DFT results

Q: What does PBEsol give for ZnAgSr2 (Amm2, #38)?
A: The Poisson's ratio (Hill average) is 0.311, the longitudinal speed of sound in a polycrystal is 3.095 km/s, the transverse speed of sound in a polycrystal is 1.621 km/s and the elastic Debye temperature is 173.4 K.